DFT results

According to BLYP, a neutral I interstitial in CsGeO6I (P312) (27-atom cell, from the pure elements) (remark: doubtful: it includes the strain energy of another functional's geometry) has a formation energy of 2.23 eV.

At the r2SCAN+rVV10 level, Mn2Pd4SnSb (R-3m, rhombohedral) shows a density of states within about 0.4 eV of the Fermi level of 0.385 states/eV per atom, a spin polarisation near the Fermi level of -7.10 % and a largest spin moment on one atom of 4.290 μB.

At the GGA-PBEsol level, the neutral scandium vacancy in rock-salt ScN (Fm-3m, cubic) (N-rich limit, 32-atom supercell) shows a formation energy of 5.45 eV.

At the MACE-MPA-0 (machine-learned potential) level, MgCd2S2Te (Cm, monoclinic) shows a volume of 28.6 Å³/atom.

At the PBEsol+DMFT level, CoPd (Pmma, orthorhombic) shows a calculated band gap of 0.00 eV. When Pd0.5Co0.5 (alloy) is measured, the band gap is 0 eV (metallic, no gap).

According to r2SCAN+D3(BJ)+SOC, Ir substituting for Rh in Mg3Rh3In (R-3m) (1 in 12) (remark: doubtful: it includes the strain energy of another functional's geometry) has a substitution energy of 0.44 eV.

At the r2SCAN meta-GGA level, Ca2Cu4ZnGe3 (P-4m2, tetragonal) shows a lattice constant a of 4.109 Å and a lattice constant c of 10.11 Å.

At the GGA-PBEsol level, Ti3Pd4In2 (P-3m1, trigonal) shows a calculated band gap of 0.00 eV.

According to r2SCAN+D3(BJ), a neutral interstitial hydrogen atom in TaWS3Se (Pm, monoclinic) (supercell size: 24 atoms) has a largest shift of a host atom of 0.045 Å.

At the HSE12s level, LaYCu4Si4 (Cmmm, orthorhombic) shows a calculated band gap of 0.00 eV.

At the r2SCAN meta-GGA level, Sr substituting for K (8-fold site) in K2P3 (Fddd) (1 in 16) shows a lattice constant a of 8.246 Å, a lattice constant b of 14.81 Å, a lattice constant c of 18.52 Å, a mean distance from the doped site to its 8 nearest neighbours of 3.301 Å and a change in volume per atom of -1.936 %.

According to r2SCAN meta-GGA, Y2MnAsO8 (I-4m2) has a hole mass (harmonic mean over directions) of 3.801 m_e and a largest spin moment on one atom of 1.534 μB.